formula; case; functional; remark; initial-state O 1s binding-energy shift (relative to its element's mean in the defect-free film) [eV]; initial-state O 1s binding-energy shift (relative to the same atom without the defect) [eV]
InGaZnO₄ in the amorphous phase; "O atom (bonded to 1 In, 1 Ga and 1 Zn; 2.87 Å from the defect) at an O vacancy (charge 0; the missing O was bonded to 1 Ga and 2 Zn; nearest metals Ga at 1.5 Å, Zn at 1.5 Å, Zn at 2.2 Å, Ga at 3.2 Å and Ga at 3.6 Å)"; r2SCAN; "not checked against measurements; a learned potential made the glass; with the core hole its sign may differ"; -0.06; 0.28